Simulation summary

Mo4Cr5 (I4/mmm), neutral Cr vacancy (14-fold site), 27-atom cell / DFT-LDA / DOS within ~0.4 eV of EF: 0.832 states/eV per atom
Sc2Se (P-3m1), neutral H interstitial, 27-atom cell / AM05 / DOS within ~0.4 eV of EF: 1.065 states/eV per atom
Sr2AgGa (P21/m), Ba substituting for Sr (next to 4 Ag and 3 Ga), 1 in 16 / GGA-PBEsol / DOS within ~0.4 eV of EF: 0.748 states/eV per atom
Nb₁₄ZnSn (P4/mmm), Zr_Nb (site 1 of 5), substituted fraction x = 1/28 / HSE12s / DOS within ~0.4 eV of EF: 0.896 states/eV per atom
Au₄Ag₃Al (P4/mmm) / r2SCAN meta-GGA / DOS within ~0.4 eV of EF: 0.262 states/eV per atom
Ti5Ta2Pd (Fmm2), neutral Ti vacancy (site 1 of 3), 32-atom cell / HSE06 hybrid DFT / DOS within ~0.4 eV of EF: 0.902 states/eV per atom
beta1-Cu₃Al (Fm3̄m) / HISS / DOS within ~0.4 eV of EF: 0.207 states/eV per atom
Mn₃FeB₄ (Pm), Pt_Fe, substituted fraction x = 1/4 / LDA (VWN) / DOS within ~0.4 eV of EF: 0.643 states/eV per atom / spin polarization near the Fermi level: -5.66 % / net μ_spin per cell: 24.41 Bohr magnetons / largest local spin magnetic moment μ_spin: 1.690 Bohr magnetons
Y₂TaPt₉ (P4/mmm), V_Pt[0] (site 2 of 4), 24-atom simulation cell / HSE06 hybrid DFT / DOS within ~0.4 eV of EF: 0.286 states/eV per atom
beta-Nb2C (P-31m), Lu substituting for Nb, 1 in 18 / GGA-PBEsol / DOS within ~0.4 eV of EF: 0.560 states/eV per atom
Laves phase RbBi₂ / BLYP (remark: doubtful: the k-mesh, or the interpolation on it, may be too coarse) / DOS within ~0.4 eV of EF: 0.318 states/eV per atom
Mg4Co (C2/c), Fe substituting for Co, 1 in 6 / GGA-PBEsol / DOS within ~0.4 eV of EF: 0.581 states/eV per atom / spin polarization near the Fermi level: -33.49 % / net μ_spin per cell: 6.42 Bohr magnetons / largest local spin magnetic moment μ_spin: 2.139 Bohr magnetons
NiAl₃ (Pmmm), Zn_Ni, substituted fraction x = 1/8 / BEEF-vdW / DOS within ~0.4 eV of EF: 0.385 states/eV per atom
Ti₃AlGa (Cm) / GGA-PBEsol / DOS within ~0.4 eV of EF: 0.919 states/eV per atom / spin polarization near the Fermi level: -1.26 % / largest local spin magnetic moment μ_spin: 0.345 Bohr magnetons / enthalpy of mixing ΔH_mix from the R3̄m end members Ti₃Al₂ and Ti₃Ga₂: 1.355 meV atom⁻¹
Cu3InO6 (Cmmm), Ag substituting for Cu (4-fold site), 1 in 9 / HSE06 hybrid DFT / DOS within ~0.4 eV of EF: 0.003 states/eV per atom / net μ_spin per cell: 12 Bohr magnetons / largest local spin magnetic moment μ_spin: 1.083 Bohr magnetons
Sc₃Pd₂Ni (P4/mmm) / r2SCAN meta-GGA / DOS within ~0.4 eV of EF: 0.640 states/eV per atom